[MACE-MPA-0 (machine-learned potential)] Ba2VS4(001) surface (I4/mmm), slab thickness = 15.6 Å: surface formation energy = 0.28 J m⁻²
[DFT (PBEsol)] RuIr8 (I4/mmm), (110) surface, 22.9 Å film: surface formation energy = 3.27 J m⁻²
[SevenNet-0 (machine-learned potential)] CoNi4(110) surface (I4/m), slab thickness = 7.8 Å: surface formation energy = 2.24 J m⁻²
[r2SCAN meta-GGA] PtPd8(001) surface (I4/mmm), slab thickness = 7.8 Å: surface formation energy = 1.77 J m⁻²